DFT results

crystal & space group & system & functional & remark & formation energy per atom [eV per atom] \\
\hline
V2Ru3Sb4 & P63/mmc & - & PBE & - & 0.06 \\
monoclinic BiTaAl$_2$O$_8$ & #3 & - & r²SCAN & - & -2.57 \\
orthorhombic ordered Mg$_{0.5}$Cd$_{0.5}$S$_{0.5}$Se$_{0.5}$ & #25 & - & PBE & - & -0.98 \\
monoclinic ordered Mg$_{0.375}$Zn$_{0.25}$Cd$_{0.375}$S & #6 & - & PBEsol & doubtful: it includes the strain energy of another functional's geometry & -0.95 \\
La4N2S3 & Pnnm & - & PBE & - & -1.93 \\
sulphotsumoite (Bi$_3$Te$_2$S) & - & - & r2SCAN+D3(BJ)-ATM & - & -0.25 \\
hexagonal SnInAg$_2$ & #187 & - & PBEsol & doubtful: it includes the strain energy of another functional's geometry & 0.06 \\
tetragonal Sn$_2$Ni$_4$Ba & #140 & - & PBE & - & -0.28 \\
Ti2PtAg & P4/mmm & - & PET-OMat-S (machine-learned potential) & - & -0.41 \\
tetragonal ZnRu$_2$Ni & #123 & - & PBEsol & - & 0.20 \\
trigonal ordered HfS$_{0.25}$Se$_{1.25}$Te$_{0.5}$ & #156 & - & PBE+D3(BJ) & - & -1.24 \\
Ga5Al5C6P2 & P3m1 & - & PBEsol & - & 0.17 \\
tetragonal Zn$_2$NiPd & #123 & - & LDA & doubtful: it includes the strain energy of another functional's geometry & -0.37 \\
In2Ge2O5 & P-3m1 & - & rVV10 & - & -1.22 \\
trigonal Mo$_3$Si$_5$C$_8$ & #156 & - & rSCAN & doubtful: it includes the strain energy of another functional's geometry & 0.10 \\
YAlGa & Cmcm & - & vdW-DF-C09 & doubtful: it includes the strain energy of another functional's geometry & -0.63 \\
orthorhombic GaCuSeTe & #24 & - & LDA & - & -0.34 \\
MnP-type PdGe & #62 & - & PW91 & doubtful: it includes the strain energy of another functional's geometry & -0.44 \\
Sn3C2Ge & P3m1 & - & LDA & doubtful: it includes the strain energy of another functional's geometry & 0.77 \\
hexagonal NbW$_3$S$_8$ & #187 & - & PET-OMat-S (machine-learned potential) & doubtful: it includes the strain energy of another functional's geometry & -0.83 \\
triclinic ordered ZnS$_{0.5}$Se$_{0.25}$Te$_{0.25}$ & #1 & P1 order with 50% unlike pairs & PBE & - & -0.65 \\
Zr4WSi5 & R-3m & - & PBEsol & - & -0.51 \\
cubic MnMgO$_3$ & #221 & - & PBE & - & -1.68 \\
CdSn2ZnO4 & P4mm & - & PBE+D3(BJ) & - & -1.06 \\
trigonal ordered GaP$_{0.5}$Sb$_{0.5}$ & #156 & - & PBE+D3(BJ) & - & -0.17 \\
Hf3ScTi4Si8 & Pm & - & PBEsol & - & -0.86 \\
orthorhombic GaVMg$_{14}$ & #38 & - & PBEsol & - & 0.07 \\
GeSiO4 & P-6m2 & - & PBEsol & - & -2.11 \\
trigonal MoTiN$_2$ & #156 & - & LDA & doubtful: it includes the strain energy of another functional's geometry & -1.34 \\
tetragonal AlTiBi$_2$O$_6$ & #123 & - & PBE & - & -1.96 \\
orthorhombic AgCoRuNb & #47 & - & PBEsol & - & 0.09 \\
HgBe3S3Se & P3m1 & - & MACE-MPA-0 (machine-learned potential) & - & -0.66 \\